Calculated properties

Task: estimate the r2SCAN+rVV10 result for atomic O adsorbed on hydroxylated bixbyite Y2O3(111), with 3.1 bridging OH per nm² (0.52 adsorbates per nm²) (remark: a bond of the surface opens).
Answer: Bader net charge on the adsorbed molecule or its fragments -0.83 e, adsorption-induced change in vacuum level, ΔE$_{vac}$ 0.08 eV and absolute value of the Hirshfeld magnetic moment on the adsorbate 0.00 μB

Q: What does rev-vdW-DF2 give for Al(N(CH3)2) adsorbed on Al-terminated γ-TiAl(110)?
A: The net adsorbate charge (Bader partitioning of the electron density) is -0.71 e, the work function change upon adsorption at one adsorbate per 1.37 nm² is -0.56 eV and the harmonic ν$_{max}$ of the adsorbate is 2989 cm^-1.

Task: estimate the rev-vdW-DF2 result for CF$_{3}$CO on Ru(0001).
Answer: net adsorbate charge (Bader partitioning of the electron density) -0.76 e, work function change upon adsorption at one adsorbate per 1.02 nm² 0.35 eV and harmonic ν$_{max}$ of the adsorbate 1162 cm^-1

Q: What does rev-vdW-DF2 give for CH$_{3}$CHCH on Ir(111) (remark: some starts fell apart, so it may be short-lived)?
A: The net adsorbate charge (Bader partitioning of the electron density) is -0.18 e, the work function change upon adsorption at one adsorbate per 1.03 nm² is -0.54 eV and the harmonic ν$_{max}$ of the adsorbate is 3007 cm^-1.

Task: estimate the r2SCAN+rVV10 result for H2O adsorbed on α-quartz SiO2(0001) with 9.7 geminal silanols per nm² (coverage 0.70 per nm², intact).
Answer: Bader net charge on the adsorbed molecule or its fragments 0.03 e and adsorption-induced change in vacuum level, ΔE$_{vac}$ -0.15 eV

Q: What does rev-vdW-DF2 give for Ti(CH3CH(CH3)OH)(CH3CH(CH3)O)3N adsorbed on N/Ti-terminated TiN(100)?
A: The net adsorbate charge (Bader partitioning of the electron density) is -1.20 e, the work function change upon adsorption at one adsorbate per 1.34 nm² is -0.15 eV and the harmonic ν$_{max}$ of the adsorbate is 3069 cm^-1.

Task: estimate the rev-vdW-DF2 result for CHCCH adsorbed on W(110).
Answer: net adsorbate charge (Bader partitioning of the electron density) -1.81 e, work function change upon adsorption at one adsorbate per 1.14 nm² -0.33 eV and harmonic ν$_{max}$ of the adsorbate 2983 cm^-1

Task: estimate the rev-vdW-DF2 result for CCCCC on Rh(211).
Answer: net adsorbate charge (Bader partitioning of the electron density) -1.15 e, work function change upon adsorption at one adsorbate per 1.07 nm² 0.11 eV and harmonic ν$_{max}$ of the adsorbate 1140 cm^-1